Calculated properties

V4Fe5Ga (P4/mmm) | r²SCAN (remark: metallic, and in good metals electrons carry most of the heat) | bulk/shear modulus ratio 1.24 | longitudinal speed of sound 5.68 km/s | transverse sound velocity 3.54 km/s | average acoustic velocity 3.90 km/s | characteristic Debye temperature Θ 501 K | theoretical minimum κ_L 1.3 W/m-K
La2Ru3Ge (R-3m) | r²SCAN (remark: metallic, and in good metals electrons carry most of the heat) | bulk/shear modulus ratio 4.23 | longitudinal speed of sound 4.31 km/s | transverse sound velocity 1.83 km/s | average acoustic velocity 2.07 km/s | characteristic Debye temperature Θ 231 K | theoretical minimum κ_L 0.63 W/m-K
Zn2WO4 (C2/c) | r²SCAN+U | bulk/shear modulus ratio 2.04 | longitudinal speed of sound 4.77 km/s | transverse sound velocity 2.60 km/s | average acoustic velocity 2.90 km/s | characteristic Debye temperature Θ 363 K | theoretical minimum κ_L 0.98 W/m-K
Mo3Cr3B4 (Amm2) | r²SCAN (remark: metallic, and in good metals electrons carry most of the heat) | bulk/shear modulus ratio 1.37 | longitudinal speed of sound 7.94 km/s | transverse sound velocity 4.83 km/s | average acoustic velocity 5.34 km/s | characteristic Debye temperature Θ 732 K | theoretical minimum κ_L 2.1 W/m-K
C5H8N4O6 (P-1) | r²SCAN+rVV10 | bulk/shear modulus ratio 2.83 | longitudinal speed of sound 4.19 km/s | transverse sound velocity 2.05 km/s | average acoustic velocity 2.30 km/s | characteristic Debye temperature Θ 330 K | theoretical minimum κ_L 1.1 W/m-K
Fe9Rh7 (Pm-3m) | r²SCAN (remark: metallic, and in good metals electrons carry most of the heat) | bulk/shear modulus ratio 2.19 | longitudinal speed of sound 5.94 km/s | transverse sound velocity 3.16 km/s | average acoustic velocity 3.53 km/s | characteristic Debye temperature Θ 445 K | theoretical minimum κ_L 1.2 W/m-K
BaZnV2O7 (barium zinc pyrovanadate) (P2_1/c) | r²SCAN | bulk/shear modulus ratio 2.31 | longitudinal speed of sound 4.33 km/s | transverse sound velocity 2.27 km/s | average acoustic velocity 2.53 km/s | characteristic Debye temperature Θ 312 K | theoretical minimum κ_L 0.84 W/m-K
Ti9InAl2 (P4/mmm) | r²SCAN (remark: metallic, and in good metals electrons carry most of the heat) | bulk/shear modulus ratio 1.63 | longitudinal speed of sound 6.18 km/s | transverse sound velocity 3.59 km/s | average acoustic velocity 3.98 km/s | characteristic Debye temperature Θ 460 K | theoretical minimum κ_L 1.1 W/m-K
MnTi2O4 (I41/a) | r²SCAN+U | bulk/shear modulus ratio 3.29 | longitudinal speed of sound 7.24 km/s | transverse sound velocity 3.37 km/s | average acoustic velocity 3.79 km/s | characteristic Debye temperature Θ 498 K | theoretical minimum κ_L 1.5 W/m-K
CsMnSb (P4/nmm) | r²SCAN+rVV10 | bulk/shear modulus ratio 1.59 | longitudinal speed of sound 2.82 km/s | transverse sound velocity 1.65 km/s | average acoustic velocity 1.83 km/s | characteristic Debye temperature Θ 170 K | theoretical minimum κ_L 0.33 W/m-K
CoAl2TeO8 (Cmmm) | r²SCAN+U | bulk/shear modulus ratio 1.64 | longitudinal speed of sound 8.72 km/s | transverse sound velocity 5.06 km/s | average acoustic velocity 5.61 km/s | characteristic Debye temperature Θ 791 K | theoretical minimum κ_L 2.3 W/m-K
La5Bi4Te (Immm) | r²SCAN+rVV10 (remark: metallic, and in good metals electrons carry most of the heat) | bulk/shear modulus ratio 1.77 | longitudinal speed of sound 3.54 km/s | transverse sound velocity 2.01 km/s | average acoustic velocity 2.23 km/s | characteristic Debye temperature Θ 202 K | theoretical minimum κ_L 0.39 W/m-K
YRu2Zn2B (P4/mmm) | r²SCAN (remark: metallic, and in good metals electrons carry most of the heat) | bulk/shear modulus ratio 2.17 | longitudinal speed of sound 5.64 km/s | transverse sound velocity 3.01 km/s | average acoustic velocity 3.37 km/s | characteristic Debye temperature Θ 403 K | theoretical minimum κ_L 1.0 W/m-K
K2Zr(NH2)6 (R-3c) | r²SCAN | bulk/shear modulus ratio 2.19 | longitudinal speed of sound 4.21 km/s | transverse sound velocity 2.24 km/s | average acoustic velocity 2.50 km/s | characteristic Debye temperature Θ 352 K | theoretical minimum κ_L 1.1 W/m-K
LaSc4Cu5 (P4/mmm) | r²SCAN (remark: metallic, and in good metals electrons carry most of the heat) | bulk/shear modulus ratio 2.22 | longitudinal speed of sound 4.86 km/s | transverse sound velocity 2.58 km/s | average acoustic velocity 2.89 km/s | characteristic Debye temperature Θ 327 K | theoretical minimum κ_L 0.81 W/m-K
C6H16F4N2Si (P21) | r²SCAN+rVV10 | bulk/shear modulus ratio 2.08 | longitudinal speed of sound 3.92 km/s | transverse sound velocity 2.12 km/s | average acoustic velocity 2.37 km/s | characteristic Debye temperature Θ 355 K | theoretical minimum κ_L 1.2 W/m-K